{"compound": "Hf2NbN3", "space_group": "P-3m1", "system": "under uniaxial strain of +4.5% in the [0001] direction", "method": "DFT-PBE", "mean atomic volume [Å³ per atom]": 11.6}
{"compound": "SnSiO4", "space_group": "P-6m2", "method": "SevenNet-l3i5+D3(BJ) (machine-learned potential)", "lowest zone-center optical phonon frequency (negative if imaginary) [1/cm]": -123.9}
{"compound": "La4O3Se3", "space_group": "P2/m", "method": "MACE-MPA-0 (machine-learned potential)", "mean atomic volume [Å³ per atom]": 23.2}
{"compound": "TiAl", "space_group": "P-6m2", "method": "DFT (LDA)", "E_form [eV atom⁻¹]": -0.27, "experiment": "TiAl (P4/mmm): formation enthalpy = -75 kJ/mol (298 K)"}
{"compound": "Ta2Nb2MoRuN6", "space_group": "P-6", "method": "SevenNet-0 (machine-learned potential)", "mean atomic volume [Å³ per atom]": 11.4}
{"compound": "δ-MgB2H8", "system": "under biaxial strain of +1% in the (100) plane, other dimensions fixed", "method": "DFT-r2SCAN", "harmonic average of the effective mass of holes over crystal directions [m_e]": 1.844, "strain energy per atom [meV atom⁻¹]": 0.100, "average in-plane normal stress (+ tensile, − compressive) [GPa]": 0.634}
{"compound": "Ba2SrSO6", "space_group": "Fm-3m", "method": "PET-MAD-S 1.6 (machine-learned potential)", "bulk modulus B0 [GPa]": 125}
{"compound": "LiCuO4", "space_group": "Amm2", "method": "DFT-PBE", "E_form [eV atom⁻¹]": -0.20}